Simulation summary

InGaZnO4 (amorphous), In atom (with a share of the trapped electrons; neighbours O at 2.13, 2.16 and 2.18 Å; nearest metal In at 2.80 Å; 3.43 Å from the defect) at interstitial H (charge -1; as a hydroxyl; nearest metals Zn at 2.2 Å, Ga at 2.4 Å, Ga at 2.6 Å, In at 2.7 Å and Ga at 3.1 Å) by r²SCAN (remark: a learned potential made the glass; the structure isn't a minimum in HSE06; metals trap two of the electrons, and in HSE06 such forms are almost never as stable as charge +1; includes a lasting rearrangement of the glass) -> gain of s electrons in the atom's sphere (relative to the same atom without the defect) 0.13
cubic Si (space group Fd-3m), interstitial H at the perfect screw dislocation, Burgers vector 1/2⟨110⟩, line along ⟨110⟩, core structure: glide set, reconstructed with a double period, one defect per 15.4 Å of line by r²SCAN -> distance from H to its nearest atom (in the bulk, charge +1) 1.59 Å, Löwdin charge of H (in the bulk, charge +1) -0.11 e
EtNH2 adsorbed on α-quartz SiO2(0001) with 9.7 geminal silanols per nm², coverage 0.70 per nm², intact by HSE06-D3//r²SCAN+rVV10 (remark: the same calculation in r2SCAN+rVV10 missed its lab check) -> adsorption energy (negative if bound) -0.78 eV
Gd-for-Hf substitution at the (100)-plane 180° ferroelectric domain wall in o-phase (Pca2_1) HfO2, with the tetragonal pattern reversed and the polar layers in register, charge -1, defect at (0, 0, 0) of the non-polar parent's cell, one defect per 51 Å² of wall by r²SCAN+rVV10 (remark: not checked against measurements; uncorrected for its images' field, which can attract the wall) -> binding energy to the wall (positive if they attract) 0.222 eV, size of its energy difference between the two domains 0.002 eV
amorphous In-Ga-Zn-O (In:Ga:Zn = 3:1:1), O atom (bonded to 2 In and 2 Ga; 3.41 Å from the defect) at interstitial H (charge +1; as a hydroxyl; nearest metals Ga at 2.5 Å, Zn at 2.6 Å, In at 2.7 Å, In at 2.9 Å and In at 3.1 Å) by r²SCAN (remark: not checked against measurements; a learned potential made the glass; without the cell's charged background, about 0.2 eV higher per unit of positive charge; with the core hole its sign may differ) -> initial-state O 1s binding-energy shift (relative to its element's mean in the defect-free film) 0.64 eV, initial-state O 1s binding-energy shift (relative to the same atom without the defect) 0.10 eV
orthorhombic antipolar ZrO2 (space group No. 61, Pbca) containing indium on 12.5% of its cation sites and charge-balancing oxygen vacancies on 3.12% of its O sites, zero stress, one Zr28In4O62 special quasirandom structure (SQS) by LDA (remark: not checked against measurements) -> shortest edge of the pseudocubic cell 5.015 Å, middle edge of the pseudocubic cell 5.061 Å, longest edge of the pseudocubic cell 5.201 Å
adsorbed layer of Br atoms on Mo(321), simulation cell of 1.11 nm² in the surface plane by rev-vdW-DF2 -> work function (0.9 per nm²) 4.59 eV, mean Bader charge per adsorbate (0.9 per nm²) -0.52 e, work function (2.7 per nm²) 4.77 eV, mean Bader charge per adsorbate (2.7 per nm²) -0.51 e, work function (4.5 per nm²) 4.67 eV, mean Bader charge per adsorbate (4.5 per nm²) -0.51 e
conversion of cyclic SiSiSi to open-chain SiSiSi (both adsorbed) on Ru(0001) by harmonic transition-state theory on RPBE//rev-vdW-DF2 (remark: an adsorbate's atoms are at most weakly bonded to each other) -> log10 of the forward rate constant in s⁻¹ (200 °C) 8.2, log10 of the forward rate constant in s⁻¹ (300 °C) 9.0, log10 of the forward rate constant in s⁻¹ (400 °C) 9.6, log10 of the backward rate constant in s⁻¹ (300 °C) 11.2
loss of one H atom from adsorbed CH3CH(CH3)OH to the Rh(111) surface, leaving CH3CH(CH2)OH* and H*, at a CO precoverage of 9.9 per nm², simulation cell of 1.01 nm² in the surface plane by r²SCAN+rVV10//rev-vdW-DF2 (remark: the same calculation in rev-vdW-DF2 missed its lab check on clean surfaces' barriers; the slab's lower magnetic state isn't used) -> activation barrier from the adsorbed reactant 0.75 eV, energy of the transition state less that on the clean surface, both relative to the gas 0.12 eV
amorphous In-Ga-Zn-O (In:Ga:Zn = 1:3:6), Ga atom (bonded to 4 O; 3.64 Å from the defect) at an O vacancy holding two H (charge 0; as two H on metals; the missing O was bonded to 1 Ga and 3 Zn; nearest metals Zn at 2.0 Å, Zn at 2.1 Å, Ga at 2.6 Å, Zn at 2.8 Å and Zn at 3.3 Å) by r²SCAN (remark: not checked against measurements; a learned potential made the glass; with the core hole its sign may differ) -> initial-state Ga 1s binding-energy shift (relative to its element's mean in the defect-free film) -0.09 eV, initial-state Ga 1s binding-energy shift (relative to the same atom without the defect) 0.05 eV
alpha-Al2O3 (space group R-3c), W interstitial, charge +1, spin 1/2, about Ci symmetry, nucleus: Al with 6 O at 1.83 to 1.98 Å, 3.69 Å from the atom with the most spin, mean of 2 alike by DD-PBE0 on HSE06 geometries -> net spin on the atom (in its Voronoi cell) 0.001 electrons
m-phase HfO2 with P21/c symmetry, no applied stress or strain by HSE -> calculated band gap 5.72 eV
gas-phase reaction SiCl4 + H2O → SiCl3(OH) + HCl by r²SCAN-D4//PBE0-D3(BJ) (remark: not checked against measurements; the barrier from the reactants' complex may be much higher) -> activation enthalpy at 298 K (one step, from separated reactants) 76.5 kJ/mol
CH3 adsorbed on the bare (111) facet of Cu, adsorbed without dissociation, 1.14/nm² by r²SCAN+rVV10 -> net Bader charge on the adsorbate -0.34 e, work function change on adsorption -0.39 eV, magnitude of the adsorbate's Hirshfeld spin moment 0.00 μB
4H-SiC, substitutional Rh on the Si site, Si_h site, net magnetic moment 0 μB when the charge is +1 and 1 μB when it is 0 by HISS (remark: from an extrapolated curve; such barriers missed their lab check, and real ones can be far lower) -> classical capture barrier from the configuration-coordinate curves (electron capture at charge +1) 1.62 eV
ZrO2 (polar orthorhombic Pca2₁) doped with Ba on 3.12% of the cation sublattice and charge-balanced by vacancies on 1.56% of O sites, coherently strained (111) film, -3% biaxial, disorder represented by one Zr31BaO63 quasirandom cell, single ferroelectric domain, 1-axis long, 3-axis parallel to the fluorite-referenced polarization by r²SCAN (remark: not checked against measurements) -> piezoelectric constant e33 -2.60 C/m², piezoelectric constant e31 -1.42 C/m², piezoelectric constant e32 -2.64 C/m², piezoelectric constant e15 -0.17 C/m², piezoelectric constant e24 0.75 C/m²